First-principles data

Task: estimate the ωB97M-V//ωB97X-D3(BJ) result for the gas-phase abstraction Ru(MeCp)2 + H → Ru(cyclo[C(CH2)CHCHCHCH])(MeCp) + H2.
Answer: Eckart tunnelling factor κ at 100 °C for the highest TS 4.3, Eckart tunnelling factor κ at 200 °C for the highest TS 2.4, Eckart tunnelling factor κ at 300 °C for the highest TS 1.8 and Eckart tunnelling factor κ at 400 °C for the highest TS 1.5

Q: What does ωB97M-V//ωB97X-D3(BJ) give for the gas-phase protolysis Ti(CH3)Cl3 + HN(CH3)2 → Ti(N(CH3)2)Cl3 + CH4?
A: The Eckart tunnelling factor κ at 100 °C for the highest TS is 7.7, the Eckart tunnelling factor κ at 200 °C for the highest TS is 3.1, the Eckart tunnelling factor κ at 300 °C for the highest TS is 2.1 and the Eckart tunnelling factor κ at 400 °C for the highest TS is 1.7.

Task: estimate the ωB97M-V//ωB97X-D3(BJ) result for the gas-phase reaction Ta(OH)I4 + H2O → Ta(OH)2I3 + HI.
Answer: Eckart tunnelling factor κ at 100 °C for the highest TS 1.3, Eckart tunnelling factor κ at 200 °C for the highest TS 1.2, Eckart tunnelling factor κ at 300 °C for the highest TS 1.1 and Eckart tunnelling factor κ at 400 °C for the highest TS 1.1

Q: What does ωB97M-V//ωB97X-D3(BJ) give for the gas-phase protolysis MoH2Cp2 + (CH3)2NNH2 → MoH(CH3N(CH3)NH)Cp2 + H2?
A: The Eckart tunnelling factor κ at 100 °C for the highest TS is 1.3, the Eckart tunnelling factor κ at 200 °C for the highest TS is 1.2, the Eckart tunnelling factor κ at 300 °C for the highest TS is 1.1 and the Eckart tunnelling factor κ at 400 °C for the highest TS is 1.1.

Q: What does ωB97M-V//ωB97X-D3(BJ) give for the gas-phase abstraction Rh(EtCp)(chd) + CH3 → Rh(cyclo[C(CH2CH2)CHCHCHCH])(chd) + CH4 (chd: 1,3-cyclohexadiene)?
A: The Eckart tunnelling factor κ at 100 °C for the highest TS is 15, the Eckart tunnelling factor κ at 200 °C for the highest TS is 4.7, the Eckart tunnelling factor κ at 300 °C for the highest TS is 2.8 and the Eckart tunnelling factor κ at 400 °C for the highest TS is 2.1.

Task: estimate the ωB97M-V//ωB97X-D3(BJ) result for the gas-phase reaction SiH(OCH3)3 + H2 → SiH2(OCH3)2 + CH3OH.
Answer: Eckart tunnelling factor κ at 100 °C for the highest TS 2.6, Eckart tunnelling factor κ at 200 °C for the highest TS 1.7, Eckart tunnelling factor κ at 300 °C for the highest TS 1.4 and Eckart tunnelling factor κ at 400 °C for the highest TS 1.3

Q: What does ωB97M-V//ωB97X-D3(BJ) give for the metathesis reaction BBr3 + SiH(CH3)3 → BHBr2 + SiBr(CH3)3 in the gas phase?
A: The Eckart tunnelling factor κ at 100 °C for the highest TS is 1, the Eckart tunnelling factor κ at 200 °C for the highest TS is 1, the Eckart tunnelling factor κ at 300 °C for the highest TS is 1 and the Eckart tunnelling factor κ at 400 °C for the highest TS is 1.

Q: What does ωB97M-V//ωB97X-D3(BJ) give for the gas-phase addition WO2Cl2 + HCOOH → WO(HCOO)(OH)Cl2?
A: The Eckart tunnelling factor κ at 100 °C for the highest TS is 1, the Eckart tunnelling factor κ at 200 °C for the highest TS is 1, the Eckart tunnelling factor κ at 300 °C for the highest TS is 1 and the Eckart tunnelling factor κ at 400 °C for the highest TS is 1.

Q: What does ωB97M-V//ωB97X-D3(BJ) give for the gas-phase ligand exchange Cu(P(CH3)3)(acac) + SiH3N(CH3)2 → Cu(N(CH3)2)(P(CH3)3) + SiH3OC(CH3)(CHC(CH3)(O)) (acac: acetylacetonate)?
A: The Eckart tunnelling factor κ at 100 °C for the highest TS is 1, the Eckart tunnelling factor κ at 200 °C for the highest TS is 1, the Eckart tunnelling factor κ at 300 °C for the highest TS is 1 and the Eckart tunnelling factor κ at 400 °C for the highest TS is 1.

Task: estimate the ωB97M-V//ωB97X-D3(BJ) result for the gas-phase reaction Ti(OH)Br3 + H2O → Ti(OH)2Br2 + HBr.
Answer: Eckart tunnelling factor κ at 100 °C for the highest TS 1.6, Eckart tunnelling factor κ at 200 °C for the highest TS 1.3, Eckart tunnelling factor κ at 300 °C for the highest TS 1.2 and Eckart tunnelling factor κ at 400 °C for the highest TS 1.2

Q: What does ωB97M-V//ωB97X-D3(BJ) give for the gas-phase reaction Pt(CH3)2(CO)2 + CH3CH2OH → Pt(CH3CH2O)(CH3)(CO)2 + CH4?
A: The Eckart tunnelling factor κ at 100 °C for the highest TS is 5.9, the Eckart tunnelling factor κ at 200 °C for the highest TS is 2.6, the Eckart tunnelling factor κ at 300 °C for the highest TS is 1.9 and the Eckart tunnelling factor κ at 400 °C for the highest TS is 1.5.

Q: What does ωB97M-V//ωB97X-D3(BJ) give for the gas-phase ligand exchange Ir(acac)(cod) + Al(CH3)3 → Ir(CH3)(cod) + Al(acac)(CH3)2 (acac: acetylacetonate, cod: 1,5-cyclooctadiene)?
A: The Eckart tunnelling factor κ at 100 °C for the highest TS is 1, the Eckart tunnelling factor κ at 200 °C for the highest TS is 1, the Eckart tunnelling factor κ at 300 °C for the highest TS is 1 and the Eckart tunnelling factor κ at 400 °C for the highest TS is 1.